When NaAlGe (P4/nmm, no. 129) is calculated with HSE06 + spin-orbit coupling, the σ/τ at zero doping and T = 300 K is 38 ×10¹⁸ per Ω m s, the σ/τ at zero doping and T = 600 K is 44 ×10¹⁸ per Ω m s and the σ/τ at zero doping and T = 900 K is 49 ×10¹⁸ per Ω m s.
When AgScSeS (R3m, no. 160) is calculated with r2SCAN + spin-orbit coupling, the σ/τ at zero doping and T = 900 K is 0.0048 ×10¹⁸ per Ω m s.
When SnSe2 (Fd-3m, no. 227) is calculated with HSE06 + spin-orbit coupling, the σ/τ at zero doping and T = 600 K is 0.0028 ×10¹⁸ per Ω m s and the σ/τ at zero doping and T = 900 K is 0.097 ×10¹⁸ per Ω m s.
When IrSb2 (P2_1/c, no. 14) is calculated with HSE06 + spin-orbit coupling, the ratio of electrical conductivity to relaxation time along the highest-conductivity axis at 600 K without doping is 0.010 ×10¹⁸ per Ω m s, the ratio of electrical conductivity to relaxation time along the highest-conductivity axis at 900 K without doping is 0.24 ×10¹⁸ per Ω m s, the undoped σ/τ along the second-best conducting axis at 600 K is 0.0062 ×10¹⁸ per Ω m s, the undoped σ/τ along the second-best conducting axis at 900 K is 0.15 ×10¹⁸ per Ω m s, the lowest principal conductivity over scattering time at 600 K without doping is 0.0055 ×10¹⁸ per Ω m s and the lowest principal conductivity over scattering time at 900 K without doping is 0.13 ×10¹⁸ per Ω m s.